KPdIn in F-43m, at 3 GPa
functional: CHGNet 0.3.0 (machine-learned potential)
cell volume per atom: 26 Å3/atom